Computed values

According to DFT (r2SCAN), InAlGa2O6 in R3 has an energy relative to the composition-weighted average of InAl3O6 and InGa3O6 in their R3 forms of 1.778 meV per atom.